1. cubic PdSi64 [P-43m]: r2SCAN meta-GGA ΔE(VB1–VB2) 0.00 eV
2. orthorhombic LaYCo2O6 [Pmc21]: r2SCAN+U total magnetic moment per atom 0.0 μB per atom
3. AgRuO3 [R-3c]: r2SCAN meta-GGA (remark: elastically unstable) density 6.71 g/cc
4. orthorhombic Ca5In6 [Immm]: r2SCAN meta-GGA real part of the relative permittivity at 633 nm -9.0, optical dielectric constant (imaginary part, 633 nm) 11
5. orthorhombic Sc2Ni2In [Cmmm]: r2SCAN meta-GGA stiffness coefficient c11 120 GPa, stiffness coefficient c12 87.6 GPa, stiffness coefficient c13 87.5 GPa, stiffness coefficient c22 176 GPa, stiffness coefficient c23 63.0 GPa, stiffness coefficient c33 124 GPa
6. triclinic C15H15N3O3S [P-1]: r2SCAN+rVV10 shifted to the HSE06 gap refractive index in the long-wavelength limit 1.78, optical dielectric constant 3.17, 589 nm refractive index 1.83, long-wavelength birefringence 0.276, refractive-index anisotropy at 589 nm 0.325, Vd 20
7. monoclinic Au5AlSn [C2/c]: r2SCAN meta-GGA mean net atomic charge of Au from Bader analysis -0.56 e, mean net atomic charge of Al from Bader analysis 1.99 e, mean net atomic charge of Sn from Bader analysis 0.83 e
8. trigonal Ce2PoO6 [P-3m1]: r2SCAN meta-GGA average electron effective mass 15.00 m₀
9. tetragonal Zr2NbAl2 [P4/mbm]: r2SCAN meta-GGA volume scaling exponent of the magnetic moment 6.61, bulk modulus of elasticity 116 GPa
10. RhIr2Te6 [C2/m], 193Ir Mössbauer spectrum: r2SCAN meta-GGA Ir isomer shift relative to Ir metal -0.63 mm/s
11. cubic LaYCuZn [F-43m]: r2SCAN meta-GGA formation energy from the elements -0.2 eV/atom
12. monoclinic Er5Co4Si14 [P21/c]: r2SCAN meta-GGA density of states at the Fermi level 0.29 per eV per atom
13. Mg6Pd5As [Immm]: r2SCAN meta-GGA Pd 4d electron count per atom (filled states) 9.7, palladium 4d band centre (filled states only, Fermi level at zero) -3.12 eV, As 4s electron count per atom (filled states) 1.9, arsenic 4s band centre (filled states only, Fermi level at zero) -11.21 eV, As 4p electron count per atom (filled states) 4.5, arsenic 4p band centre (filled states only, Fermi level at zero) -3.66 eV
14. orthorhombic Y3InSe6 [Cmc21]: r2SCAN+rVV10 formation energy from the elements -1.8 eV/atom
15. Sc5Ag [P4/mmm]: r2SCAN meta-GGA ε2 at 0.5 eV excluding the intraband (Drude) term 39, ε2 at 0.75 eV excluding the intraband (Drude) term 29, ε2 at 1 eV excluding the intraband (Drude) term 28, ε2 at 1.25 eV excluding the intraband (Drude) term 24, ε2 at 1.5 eV excluding the intraband (Drude) term 19, ε2 at 2 eV excluding the intraband (Drude) term 13
16. tetragonal NiPt9Ga2 [P4/mmm]: r2SCAN meta-GGA cell volume per atom 15 Å³ per atom
17. hexagonal La2Ni12Si7 [P-6]: r2SCAN meta-GGA spectral reflectance R(λ) at 450 nm 46 %, spectral reflectance R(λ) at 550 nm 53 %, spectral reflectance R(λ) at 633 nm 51 %, spectral reflectance R(λ) at 650 nm 52 %
18. monoclinic Fe3Ir [P2/m]: r2SCAN meta-GGA spectral reflectance R(λ) at 450 nm 51 %, spectral reflectance R(λ) at 550 nm 57 %, spectral reflectance R(λ) at 633 nm 61 %, spectral reflectance R(λ) at 650 nm 62 %
19. orthorhombic Pu2Se3 [Pnma]: r2SCAN+rVV10 total magnetic moment per atom 2.0 μB per atom
20. monoclinic LaY2In3Te6 [C2/m]: r2SCAN+rVV10 formation energy from the elements -1.2 eV/atom
21. KMnCrCl5 [C2/c]: r2SCAN+U+rVV10 opposite-spin valence band edge below the VBM 1.45 eV, E_CBM(opposite spin) − E_CBM 1.86 eV
22. LiBaPd2Ge2 [P-3m1]: r2SCAN meta-GGA Ge 4p electron count per atom (filled states) 3.2, germanium 4p band centre (filled states only, Fermi level at zero) -2.69 eV
23. rhombohedral Y3MnAu5 [R-3]: r2SCAN meta-GGA closest Mn–Au contact distance 2.67 Å, closest Y–Au contact distance 2.90 Å
24. K4As2O7 [C2/c]: r2SCAN + spin-orbit coupling spin splitting of the valence band 0.00 meV, coefficient α of the SOC-induced valence-band spin splitting 0.00 eV Å, conduction-band spin splitting 0.00 meV, spin-splitting strength α in the conduction band 0.00 eV Å